MACE-MPA-0 (machine-learned potential) predicts that tetragonal VNi2Si2 in I4/mmm, tetragonal (remark: without LO-TO splitting) has a highest zone-center phonon of 522 cm-1.

DFT (PBEsol) gives cubic CsRb2As in Fm-3m, cubic (remark: without LO-TO splitting) a highest zone-center phonon of 86 cm-1.

PET-OMat-S (machine-learned potential) gives trigonal MgZn2Te3 in P3m1, trigonal (remark: without LO-TO splitting) a highest zone-center phonon of 264 cm-1.

MACE-MPA-0 (machine-learned potential) gives LuTiNO2 in I212121 (remark: without LO-TO splitting) a highest zone-center phonon of 773 cm-1.

DFT (PBEsol) gives monoclinic Mg2Hf2AsP3 in Pm, monoclinic (at a pressure of 6 GPa) (remark: without LO-TO splitting) a highest zone-center phonon of 356 cm-1.

SOGGA predicts that cubic Ca3AlO in Pm-3m, cubic (uniaxially strained by +0.5% along [110]) (remark: doubtful: the k-mesh, or the interpolation on it, may be too coarse; without LO-TO splitting) has a highest zone-center phonon of 287 cm-1.

DFT (PBEsol) gives rhombohedral Mg3Zn4S5Se2 in R3m, rhombohedral (remark: without LO-TO splitting) a highest zone-center phonon of 396 cm-1.

DFT (PBEsol) predicts that cubic MoAl in Fd-3m, cubic (remark: without LO-TO splitting) has a highest zone-center phonon of 360 cm-1.